Ga₈Ni₃Pd₂ (Cmmm, orthorhombic)
functional: r²SCAN
wavelength of the dip in reflectivity: 480 nm
R at the reflectance dip: 48 %

Ga₄La₃Y (P4/mmm, tetragonal)
functional: r²SCAN
Re ε_r at 633 nm wavelength: -6.1
imaginary part of the dielectric constant at a wavelength of 633 nm: 26

Al₂Ir₂MnPdTi₂ (P4̄m2, tetragonal)
functional: r²SCAN
11 component of the elastic stiffness tensor in Voigt notation: 363 GPa
12 component of the elastic stiffness tensor in Voigt notation: 118 GPa
13 component of the elastic stiffness tensor in Voigt notation: 176 GPa
33 component of the elastic stiffness tensor in Voigt notation: 303 GPa
44 component of the elastic stiffness tensor in Voigt notation: 128 GPa
66 component of the elastic stiffness tensor in Voigt notation: 78.3 GPa

PuSeF (P21/m)
functional: r²SCAN
m*_h,a: 0.55 m_0
b-axis hole effective mass: 0.65 m_0

Ba₂O₆YZr (Fm3̄m, cubic)
functional: r²SCAN
highest O NQR frequency: 0.851 MHz

NiO₁₃Te₆ (R3̄, rhombohedral)
functional: r²SCAN+U
B/G ratio: 1.44
P-wave velocity V_P: 4.02 km s⁻¹
v_t: 2.41 km s⁻¹
Debye sound velocity v_D: 2.67 km s⁻¹
T_D: 328 K
minimum lattice thermal conductivity: 0.84 W m⁻¹ K⁻¹

Br₈K₂Th (C2/m, monoclinic)
functional: r²SCAN+rVV10
in-plane electron mass: 11 m_0
electron DOS mass m_de: 14 m_0
300 K effective density of conduction-band states N_C: 1.3e+21 cm⁻³
energy offset of the second conduction band from the first: 1.61 eV
hole mass: 1.8 m_0
in-plane hole effective mass: 5.7 m_0

C₁₈H₁₆FeNO₃Re (P1̄, triclinic), 57Fe Mössbauer spectrum
functional: r²SCAN+rVV10
Fe isomer shift relative to α-Fe: 0.41 mm/s
quadrupole splitting (QS) at the Fe site: 1.87 mm/s
zz component of the Fe electric-field-gradient tensor in its principal axis system: 11.2 ×10²¹ V/m²
Fe quadrupolar asymmetry parameter η_Q: 0.12

Ti2I3Br (Pmn21)
functional: r²SCAN+U+rVV10
enthalpy of formation: -1.1 eV per atom

Pd2V3TeS6 (P-62m)
functional: r²SCAN
number of 4d electrons per palladium atom in filled states: 9.2
centroid of the occupied Pd 4d PDOS (E_F = 0): -2.41 eV
number of 3d electrons per vanadium atom in filled states: 4.0
centroid of the occupied V 3d PDOS (E_F = 0): -2.48 eV
number of 5s electrons per tellurium atom in filled states: 1.9
centroid of the occupied Te 5s PDOS (E_F = 0): -11.41 eV

ScCu2Zn4 (I4/mmm)
functional: r²SCAN
wavelength of the dip in reflectivity: 440 nm
R at the reflectance dip: 50 %

CeH₂I₄Y (P6̄m2, hexagonal)
functional: r²SCAN+rVV10
zz component of the Y electric-field-gradient tensor in its principal axis system: 2.69 ×10²¹ V/m²
Y quadrupolar asymmetry parameter η_Q: 0.05

CH₂N₄ (P1, triclinic)
functional: r²SCAN+rVV10
45 component of the elastic stiffness tensor in Voigt notation: 12.6 GPa
46 component of the elastic stiffness tensor in Voigt notation: -2.6 GPa
56 component of the elastic stiffness tensor in Voigt notation: -3.8 GPa

Fe₃Li₄Mn₃O₁₆Sb₂ (P1, triclinic)
functional: r²SCAN+U
electron DOS mass m_de: 3.6 m_0
300 K effective density of conduction-band states N_C: 1.7e+20 cm⁻³
separation between the lowest conduction band and the next one of the same spin: 0.04 eV
energy separation to the opposite-spin conduction band minimum: 1.30 eV
hole mass: 3.7 m_0
effective hole mass for density of states calculations: 2.6 m_0

AlMnRh₂ (Fm3̄m, cubic)
functional: r²SCAN
11 component of the elastic stiffness tensor in Voigt notation: 284 GPa
12 component of the elastic stiffness tensor in Voigt notation: 154 GPa
44 component of the elastic stiffness tensor in Voigt notation: 120 GPa

Pd6ZnSb2 (P-62m)
functional: r²SCAN
bulk modulus B: 137 GPa

Rb2Bi2(SeO3)3F2 (Cm)
functional: HSE06
computed band gap E_g: 4.5 eV

Bi₉Ti₈ (P4/nmm, tetragonal)
functional: r²SCAN
number of 3d electrons per titanium atom in filled states: 2.9
centroid of the occupied Ti 3d PDOS (E_F = 0): -1.53 eV
number of 6s electrons per bismuth atom in filled states: 1.8
centroid of the occupied Bi 6s PDOS (E_F = 0): -11.21 eV
number of 6p electrons per bismuth atom in filled states: 3.5
centroid of the occupied Bi 6p PDOS (E_F = 0): -2.99 eV

CoAs2 (Pbca)
functional: r²SCAN
E_above_hull: 35 meV/atom
energy of cohesion: 3.73 eV per atom
ρ: 7.59 g/cm^3
expt.: CoAs2 (safflorite): density 7.2 g/cm³

NiPtP (P21/m)
functional: r²SCAN
imaginary part of the interband dielectric function at 3 eV: 12
imaginary part of the interband dielectric function at 5 eV: 8.4

Pt₂Se₆Sn (C2/m, monoclinic)
functional: r²SCAN+rVV10
average Bader volume per Pt atom: 17.6 Å³
average Bader volume per Sn atom: 16.7 Å³
average Bader volume per Se atom: 26.6 Å³

Au₂Ba₈Pd₃ (Cmmm, orthorhombic)
functional: r²SCAN
Ba 5d contribution to N(E_F) in states per eV per Ba atom: 0.72
Pd 4d contribution to N(E_F) in states per eV per Pd atom: 0.090
Au 5d contribution to N(E_F) in states per eV per Au atom: 0.039

FrO₄RbS (P3m1, trigonal)
functional: HSE06
computed band gap E_g: 6.4 eV

Li5NAt2 (Immm)
functional: r²SCAN
zz component of the N electric-field-gradient tensor in its principal axis system: 1.83 ×10²¹ V/m²
N quadrupolar asymmetry parameter η_Q: 0.35
N quadrupolar coupling constant C_Q (absolute value): 0.902 MHz
highest N NQR frequency: 0.756 MHz
zz component of the At electric-field-gradient tensor in its principal axis system: 11.5 ×10²¹ V/m²
At quadrupolar asymmetry parameter η_Q: 0.90